First-principles data

| Crystal | Space group | Method | Result |
|---|---|---|---|
| PbZrO3 | Pbam | r²SCAN | hole mass (along c) 0.68 m_e; hole mass (along b) 0.86 m_e; hole mass (along a) 1.2 m_e |
| C3H12NNaO8P2 | P-1 | r²SCAN+rVV10 shifted to the HSE06 gap | refractive index at long wavelengths 1.57; electronic permittivity 2.47; refractive index at 589 nm 1.58; birefringence at long wavelengths 0.014; birefringence at 589 nm 0.013; Abbe number 73 |
| Ag3BiSb2S6 | P-1 | r²SCAN | gap slope with pressure -75.7 meV/GPa; calculated gap slope with log volume 2.92 eV; calculated least direct gap slope with log volume 2.79 eV; hydrostatic bulk modulus 38.6 GPa |
| monoclinic Pt₂AgS₄ | P2/m, monoclinic | HSE | calculated least direct gap 1.59 eV; calculated band gap with spin-orbit coupling 1.12 eV; calculated least direct gap with spin-orbit coupling 1.59 eV |
| Rb2AsH | Cmcm | r²SCAN+rVV10 | quadrupole coupling size (As) 214 MHz; highest NQR line (As) 107 MHz; field gradient Vzz (H) 1.41 ×10²¹ V/m²; field gradient's asymmetry (H) 0.00; quadrupole coupling size (H) 0.097 MHz; highest NQR line (H) 0.073 MHz |
| tetragonal Ag₂Pd₉Fe | P4/mmm, tetragonal | r²SCAN | field gradient Vzz (Fe) -1.06 ×10²¹ V/m²; field gradient's asymmetry (Fe) 0.00; field gradient Vzz (Ag) 0.68 ×10²¹ V/m²; field gradient's asymmetry (Ag) 0.00 |
| monoclinic Sn₂Zn₂NaK₃ | Pm, monoclinic | r²SCAN | mean Bader charge (K) 0.73 e; mean Bader charge (Na) 0.78 e; mean Bader charge (Zn) -0.25 e; mean Bader charge (Sn) -1.23 e |
| ScCuGe | P-62m | r²SCAN | mean Bader charge (Sc) 1.55 e; mean Bader charge (Cu) -0.29 e; mean Bader charge (Ge) -1.26 e |
| hexagonal InAuTi | P6₃/mmc, hexagonal | r²SCAN | mean Bader basin volume (Ti) 11.1 Å³; mean Bader basin volume (Au) 25.0 Å³; mean Bader basin volume (In) 19.4 Å³ |
| monoclinic ZnCu₂GeTe₂S₂ | C2, monoclinic | r²SCAN | electron density of states mass 0.19 m_e; effective density of conduction states at 300 K 2.1e+18 per cm³; distance to the next conduction band 1.26 eV; hole mass 0.81 m_e; hole density of states mass 1.5 m_e; effective density of valence states at 300 K 4.7e+19 per cm³ |
| monoclinic ZnSeBr | P2/m, monoclinic | r²SCAN + SOC | r2SCAN gap with the coupling 1.86 eV |
| MnNi2Pt8 | C2/m | r²SCAN | nearest neighbours (Ni–Pt) 2.64 Å; nearest neighbours (Mn–Pt) 2.70 Å |
| orthorhombic Pd₂Rb₃O₄ | Cmcm, orthorhombic | HSE | sizes of the largest moments within atomic spheres (Pd) 0.32 μB; sizes of the largest moments within atomic spheres (O) 0.12 μB |
| K2Cu2(SO4)3 | P212121 | r²SCAN | mean electron mass 37.00 electron masses |
| tetragonal GaRu₄Zr₃ | P4/mmm, tetragonal | r²SCAN | electrons per atom (filled shells, Ga 4p) 2.1; band centre from the Fermi level (filled shells, Ga 4p) -3.58 eV |
| tetragonal Fe₂La₃N₆ | I4/mmm, tetragonal | r²SCAN | net moment 0.00 μB per atom |